Simulation summary

Cd$_{4}$Pb$_{3}$S$_{6}$Se [R3m], at the lattice parameters of Cd$_{4}$Hg$_{3}$S$_{6}$Se; HSE06; theoretical energy band gap: 1.35 eV
Li$_{7}$Nb$_{12}$N$_{24}$ [P-1], at the lattice parameters of Li$_{7}$Nb$_{12}$O$_{24}$; GGA-PBEsol; theoretical energy band gap: 0.00 eV
C$_{10}$H$_{20}$N$_{6}$NiO$_{8}$S$_{2}$ [P-1], at 1 GPa; DSH; theoretical energy band gap: 6.98 eV
In$_{2}$Ga$_{3}$As$_{5}$ [Imm2]; revPBE0; theoretical energy band gap: 1.37 eV; vs experimental value: Ga0.6In0.4As (alloy, F-43m): band gap = 0.9 eV (polycrystal, direct, n-type, extrapolated to 0 K, optical absorption)
Ga$_{6}$N$_{2}$P$_{3}$As [P3m1]; MN15; theoretical energy band gap: 1.29 eV
Ir$_{3}$AgCu$_{4}$ [Cm]; HSE06; theoretical energy band gap: 0.00 eV
W4Ru3Co [I4/mmm]; OFR2; theoretical energy band gap: 0.00 eV
C$_{4}$H$_{5}$BrN$_{2}$O [P-1], (001)-plane biaxial strain: -1%; r²SCANh; theoretical energy band gap: 4.94 eV
La4PdPS2 [P2/m]; r²SCAN+D3(BJ); theoretical energy band gap: 0.00 eV
CaF2-type PtAl$_{2}$, [111] axis strained by +2%, remaining dimensions unchanged; LAK; theoretical energy band gap: 0.00 eV; vs experimental value: unstrained PtAl2 (Fm-3m): band gap = 0 eV (a metal, no gap)
FeB-type TiSi [Pnma]; LAK; theoretical energy band gap: 0.00 eV; vs experimental value: band gap = 0 eV (metallic, no gap)
InGaAl2P2SbAs [Cm], -3% biaxial strain in the (010) plane, other dimensions held; GGA-PBEsol; theoretical energy band gap: 0.16 eV